formula & symmetry & case & method & density of states N(E) averaged over approximately E$_F$ ± 0.2 eV [states/eV per atom] \\
\hline
TiSSe & P3m1 & sheet, 3 layers & PBE+D3(BJ) & 0.239 \\